Formula & Symmetry & System & Functional & Remark & Result \\
\hline
amorphous In-Zn mixed oxide with a molar In-to-Zn ratio of 1:2 & - & O atom (neighbours Zn at 1.96 Å (which has 4 O), Zn at 2.00 Å (4 O), Zn at 2.04 Å (4 O), In at 2.30 Å (6 O)), defect-free, quenched sample 2, 1 eV broadening, energy scale calibrated to ZnO's measured peak & r2SCAN with half a core hole & such values missed their lab check; a learned potential made the glass & leading-edge position of the O K-edge XAS at σ$_{abs}$ = 0.25 Mb 531.73 eV; intensity-weighted mean energy of the O K-edge absorption (528–548 eV) 538.24 eV; O K-edge XANES peak energy (peak 1 of 3) 534.2 eV; O K-edge photoabsorption peak location (no. 2 of 3) 536.6 eV; energy of the 3rd of 3 absorption maxima at the oxygen K edge 543.0 eV \\
NO adsorbed on the clean Al(111) surface & - & coverage 0.91 per nm², intact & rev-vdW-DF2 & at best metastable, as a reacted form is lower in r2SCAN+rVV10 & shortest bond from adsorbate O to surface Al 1.79 Å \\
perovskite-phase PbTiO$_{3}$ & - & (110) film at -2% biaxial strain, space group Pm & r2SCAN+rVV10 & not checked against measurements & O contribution to the valence band maximum 0.66; Pb contribution to the valence band maximum 0.33; Ti character of the CBM 0.96 \\
diffusion of Ti along the Cu(111)–TaN(0001) coincidence boundary, with Ta-terminated WC-type TaN & - & matched at 4:3 surface cells, rotated by 30°, TaN strained by -0.6% and -0.6% & DFT-r2SCAN & this method missed its lab check; an idealized interface & substitutional titanium energy relative to the most stable titanium state there 0.00 eV; energy difference between the substitutional Ti–vacancy pair on Cu sites and the most stable state of Ti there 0.58 eV \\
wurtzite GaN (10$\bar{1}$0) slab model (space group P63mc, 6 cation layers, no substrate) & - & 2×1 cell, bare, doped with 1 Sc for Ga per 33 Å² cell, dopants in the second cation layer & r2SCAN+rVV10 & not checked against measurements & average bond-vector distortion on doping, cation layer 1 counted from the dopant side 0.09 Å; average bond-vector distortion on doping, cation layer 2 counted from the dopant side 0.08 Å; average bond-vector distortion on doping, cation layer 3 counted from the dopant side 0.02 Å; average bond-vector distortion on doping, cation layer 4 counted from the dopant side 0.01 Å; average bond-vector distortion on doping, cation layer 5 counted from the dopant side 0.00 Å; average bond-vector distortion on doping, cation layer 6 counted from the dopant side 0.00 Å \\
wurtzite indium(III) nitride & #186 & C-for-N substitution, neutral, 1 unpaired electron, 1e20 defects/cm³, 300 K, relaxation-time approximation & r2SCAN + T-matrix and Boltzmann transport & this method missed its lab check; leaves out scattering by the defect's spin or reorientation; rough, as its electronic state depends on the k-points; sensitive to a small gap between the defect's levels & phonon frequency f_50 at 50% of the accumulated κ$_{ph}$ 2.7 THz; phonon mean free path at 50% cumulative thermal conductivity 140 nm \\
β-Si$_{3}$N$_{4}$(0001) with a mixed termination of 6.0 NH$_{2}$ nm⁻² and 6.0 NH nm⁻² & - & etch step (*N)2SiF2 + HCl(g) + NH3(g) → (*N)SiClF2 + *NH + NH3(g) (HCl breaking the Si-N back bond, with NH3 as the proton's relay; once the site has reacted with 1 HF; the site also has a dative bond to *NH2), 1.50 nm² cell & rev-vdW-DF2//r2SCAN+rVV10 & r2SCAN+rVV10 missed its lab check on barriers; a higher saddle may lie on the way; other bonds change too; the saddle covers only a later part of the step; the saddle covers only part of the step & reverse energy barrier ΔE‡ relative to an intermediate 1.87 eV \\
surface reaction MoF$_{6}$_ad → MoF$_{5}$_ad + F_ad on Si-terminated Mo$_{3}$Si(110) in the presence of 7.4 coadsorbed Cl per nm² & - & 1.35 nm² cell & RPBE//rev-vdW-DF2 & the layer rearranges into a higher form than its reference, and a lower one may exist; it binds differently on the clean surface; the top lies below the separated reactants or products & TS energy shift, covered minus clean surface, gas-referenced 0.66 eV \\
Ta at the coincidence-lattice interface between Ir(111) and Si-terminated 3C-SiC(111) & - & one solute atom per 0.77 nm², matched at 4:3 surface cells, rotated by 30°, SiC strained by 1.9% and 1.9% & DFT-r2SCAN & this method missed its lab check; an idealized interface, with no sites tried inside the SiC; the conductor would break within itself first; includes a transfer of charge that parted faces wouldn't have & Rice-Wang change in work of separation per solute atom, solute on the SiC fracture surface (negative if embrittling) 4.00 eV; change in Griffith work of interfacial separation due to the solute, per unit area, solute on the SiC free surface after cleavage 0.83 J m-2 \\
amorphous In-Ga-Zn oxide (In:Ga:Zn = 4:2:3) & - & O atom (bonded to 4 In; 3.73 Å from the defect) at an O vacancy holding one H (charge -1; as H on metal; the missing O was bonded to 1 In, 1 Ga and 2 Zn; nearest metals Zn at 1.6 Å, Ga at 1.7 Å, Zn at 2.0 Å, In at 2.6 Å and Zn at 3.2 Å) & DFT-r2SCAN & such values missed their lab check; a learned potential made the glass; it may ionize in a larger cell; metals trap two of the electrons, and in HSE06 such forms are almost never as stable as charge +1 & NQCC C_Q for ¹⁷O 2.29 MHz; quadrupole asymmetry parameter η 0.57 \\
amorphous In-Ga-Zn oxide (In:Ga:Zn = 1:2:1) & - & H atom (neighbours Ga at 1.57 Å (which has 3 O); nearest O at 2.70 and 2.73 Å) at an O vacancy holding two H (charge +2; as one H on metal and a hydroxyl; the missing O was bonded to 2 Ga and 1 Zn; nearest metals Ga at 1.6 Å, Zn at 2.7 Å, Ga at 2.8 Å, Ga at 2.8 Å and Ga at 3.1 Å) & LAK on r2SCAN geometries & such values missed their lab check, which had only other elements; a learned potential made the glass & ²H quadrupole coupling constant C_Q 0.072 MHz; quadrupole asymmetry parameter η 0.07 \\
S on Si's site with added H near the interface of SiO2 on Si0.75Ge0.25(001) strained to Si & - & 3.9 Å into the Si0.75Ge0.25 from interface 1 & TASK & one site in one model; the same calculation in HSE06 missed its lab check & Fermi level position above the Si$_{0.75}$Ge$_{0.25}$ VBM where the stable charge state changes between +1 and 0 0.42 eV \\
a-HfO$_{2}$-coated a-In$_{2}$O$_{3}$ & - & In atom (bonded to 5 O at 2.08 to 2.19 Å; 2.3 Å from the defect's centre; 1.3 Å into the amorphous In2O3 from the interface) at an O vacancy (charge +2; 2.6 Å into the amorphous In2O3 from the interface) in a stack & HSE06 ΔSCF & atoms' shifts narrowly missed their lab check; one small model of the interface; includes a wider rearrangement of the stack & defect-induced shift in the In 3d binding energy of the same atom 0.60 eV \\
HfZrO4 & Pc & Sr on Hf's site, polar orthorhombic phase, Hf and Zr in alternate (001) planes, charge -1, spin 1/2, about C1 symmetry, nucleus: Zr with 7 O at 2.01 to 2.35 Å, 2.1 Å from the atom with the most spin & PBEsol on HSE06 geometries & this charge is never the stable one; the isotropic part lacks core polarization & b(⁹¹Zr) (axial hf coupling, A∥ = a + 2b) 0.62 MHz \\
Ce-doped Zn$_{2}$SnO$_{4}$ (P$_{4122}$), 12.5% Ce_Sn, 1.5×10²¹ cm⁻³ & - & periodic array of neutral dopants, at the undoped r2SCAN lattice, no spin-orbit coupling & HSE06 on r2SCAN geometries & this method missed its lab check & theoretical change in the gap between the host-like VBM and CBM on doping 0.191 eV \\
2H-tungsten diselenide & - & H–O defect pair (H$_\text{i}$–O$_\text{Se}$), 2H polytype, at the measured lattice, charge +1, C3v symmetry, atom: the defect's H, with 1 O as neighbours & DFT-r2SCAN & - & largest eigenvalue of the on-site force-constant matrix (all other atoms held fixed) 45.8 eV/Å²; on-site force constant along the intermediate principal axis (all other atoms fixed) 2.15 eV/Å²; lowest eigenvalue of the single-atom Hessian (all other atoms frozen) 2.14 eV/Å²; E$_{ZP}$(H) − E$_{ZP}$(D) in the harmonic approximation 89 meV \\
amorphous In-Ga-Zn oxide (In:Ga:Zn = 1:4:1) & - & Ga atom (bonded to 4 O; 3.11 Å from the defect) at interstitial H (charge -1; as H on metal; nearest metals Ga at 1.6 Å, Ga at 1.6 Å, Ga at 2.5 Å, Ga at 3.1 Å and Ga at 3.3 Å) & LAK on r2SCAN geometries & such values missed their lab check; a learned potential made the glass; usually not the lowest form at this charge; includes a lasting rearrangement of the glass & NQCC C_Q for Ga-71 -25.2 MHz \\
amorphous In-Zn mixed oxide with a molar In-to-Zn ratio of 1:3 & - & Zn atom (bonded to 3 O and 1 H; to 4 O without the defect; 1.91 Å from the defect) at an O vacancy holding two H (charge +2; as one H on metal and a hydroxyl; the missing O was bonded to 4 Zn; nearest metals Zn at 1.9 Å, Zn at 1.9 Å, Zn at 2.1 Å, Zn at 3.2 Å and Zn at 3.4 Å) & DFT-r2SCAN & such values missed their lab check; a learned potential made the glass & ⁶⁷Zn quadrupole coupling constant (C_Q) 26.5 MHz; quadrupole asymmetry parameter η 0.23 \\
pristine RuO$_{2}$(110) surface & - & etch step *OH + *OH → *O + H2O(g) (H2O forming from OH and a neighbouring OH; once the site has reacted with 2 HCl), 1.18 nm² cell & rev-vdW-DF2//r2SCAN+rVV10 & not checked against measurements; a better way to the gas may need less; its electronic state is in doubt; r2SCAN+rVV10's magnetism here may be an artefact & reaction energy of the product desorption step 1.89 eV \\
H$_{3}$O⁺-mediated Si–O bond hydrolysis in Si(CH$_{3}$)(OH)$_{2}$–OSiH$_{3}$ (low-k SiCOH cluster model) in aqueous solution & - & 6 further explicit waters, etchant at 1 mol/L, associative path & ωB97M-V/SMD//B3LYP-D4 & this method missed its lab check; probably too high, as the hydronium must stay beside the bond & largest free energy barrier at 25 °C measured from the reactants or any preceding minimum 74.7 kJ mol⁻¹; base-10 logarithm of the per-bond Eyring rate in s⁻¹ at 25 °C and an etchant concentration of 1 mol L⁻¹ -0.3; log10 of the dilute-limit bimolecular TST rate constant per bond in M⁻¹ s⁻¹ at 25 °C -0.3 \\
aqueous equilibrium [MoO3(HPO4)]²⁻ + H3PO4 + H2O ⇌ [MoO2(HPO4)(H2PO4)(OH)(H2O)]²⁻ & - & ligand, in any protonation state: phosphate & LC-ωPBE-D3(BJ)/SMD//B3LYP-D4 with no outer waters & not checked against measurements, and ωB97M-V/SMD's mean absolute error on binding constants is 9.3 log units & decimal logarithm of the equilibrium constant K at 25 °C 4.0 \\
the aqueous cleavage of the Si-H bond of SiH-H on an edge of a ten-atom cage cut from silicon and capped with H, as on a (100) face (a cluster model of silicon) by HF2⁻ & - & 3 further explicit waters, etchant at 1 mol/L, associative path & PBE0-D3(BJ)/SMD//B3LYP-D4 & this method missed its lab check; the change with temperature is unreliable & base-10 logarithm of the per-bond Eyring rate in s⁻¹ at 80 °C and an etchant concentration of 1 mol L⁻¹ -1.2 \\
rocksalt magnesia & - & Pd-for-Mg substitution, net spin 1 μB at charge +1 and 2 μB at charge 0 & DD-r2SCAN & - & mass-weighted displacement ΔQ between charge states +1 and 0 1.48 amu^½ Å; maximum atomic displacement between charge states +1 and 0 0.16 Å \\
tetragonal strontium titanium oxide & #140 & Rh-for-Ti substitution, net spin 2 μB at charge +1 and 1 μB at charge 0 & DD-r2SCAN & depends on the cell's size; may include a distortion of the host itself; such values missed their lab check & emission FWHM at 0 K for electron capture in charge state +1 0.54 eV \\